Computed values

According to r²SCAN, Cu5Si2 (Cmcm) has a states at the Fermi level of 0.33 per eV per atom.
At the r²SCAN level, Gd2Cu2Tl (#65) shows a states at the Fermi level of 0.69 per eV per atom.
At the r²SCAN level, La2Ga3Al5 (Ibam) shows a states at the Fermi level of 0.52 per eV per atom.
According to r²SCAN, Sc2Ni3IrGe4 (#115) has a states at the Fermi level of 0.42 per eV per atom.
According to r²SCAN, La4RuIr (#15) has a states at the Fermi level of 0.81 per eV per atom.
According to r²SCAN, CoNi4Ga5 (#123) has a states at the Fermi level of 0.39 per eV per atom.
According to r²SCAN, AcRhRuO6 (#149) has a states at the Fermi level of 0.15 per eV per atom.
According to r2SCAN+U, NiCr3(PO4)6 (#1) has a states at the Fermi level of 0.19 per eV per atom.